[DD-RSH-CAM] ordered Hf0.5Zr0.5O2 (P21), Cr-on-Hf substitution (Cr_Hf), ordered phase of the alloy (remark: the carriers may be the host's own; a charge may not be stable; this method missed its lab check): lowest stable charge = -3 e
[DD-RSH-CAM] monoclinic As2Se3, interstitial Ta (Ta_i) (remark: a lower state may be missing; a charge may not be stable; a further charge may be stable; this method missed its lab check): lowest stable charge = -2 e
[r2SCAN with HSE06 band edges] rutile TiO2, Si-on-Ti substitution (Si_Ti): lowest stable charge = 0.00 e
[r2SCAN with HSE06 band edges] cubic BN, interstitial P (P_i) (remark: a lower state may be missing; a further charge may be stable): lowest stable charge = 0.00 e